Calculated properties

Q: What does r2SCAN give for Na₃Ca₂NbS₆ (space group C2/m)?
A: The ΔH_f is -1.67 eV/atom.

Q: What does r2SCAN give for Sr2TiRuO6 (space group P4/mmm)?
A: The ΔH_f is -2.75 eV/atom.

Task: estimate the r2SCAN result for BaCaLa₂In₄ (space group R3̄m).
Answer: ΔH_f -0.55 eV/atom

Task: estimate the r2SCAN+rVV10 result for CsRb₂RuCl₆ (space group R3̄m).
Answer: ΔH_f -1.71 eV/atom

Task: estimate the r2SCAN+U result for Li₄VCl₆F (space group R3m).
Answer: ΔH_f -2.02 eV/atom

Q: What does r2SCAN+rVV10 give for C8H11NO3S2 (space group P-1)?
A: The ΔH_f is -0.21 eV/atom.

Task: estimate the r2SCAN result for ordered ScGa₀.₅Al₀.₅ (space group P4/mmm).
Answer: ΔH_f -0.55 eV/atom

Task: estimate the r2SCAN result for Nb₄W₂Ga₃C₃ (space group C2/c).
Answer: ΔH_f -0.41 eV/atom

Task: estimate the r2SCAN result for NaCeNiS₃ (space group Cmcm).
Answer: ΔH_f -1.47 eV/atom

Task: estimate the r2SCAN+U result for K4NaCe3O8 (space group R-3m).
Answer: ΔH_f -2.75 eV/atom

Q: What does r2SCAN give for Ca₁₂Au₆Al (space group Im3̄)?
A: The ΔH_f is -0.55 eV/atom.

Task: estimate the r2SCAN+rVV10 result for AlCl4 (space group C2/m).
Answer: ΔH_f -1.49 eV/atom

Task: estimate the r2SCAN result for LiRh(CO₃)₂ (space group R3̄).
Answer: ΔH_f -1.49 eV/atom

Q: What does r2SCAN+U give for Cs₄BaNp₃O₁₂ (space group Im3̄m)?
A: The ΔH_f is -2.77 eV/atom.

Q: What does r2SCAN give for Pd5Cu2Te (space group I4/mmm)?
A: The ΔH_f is -0.14 eV/atom.

Task: estimate the r2SCAN result for K3PbIrO6 (space group R-3c).
Answer: ΔH_f -1.35 eV/atom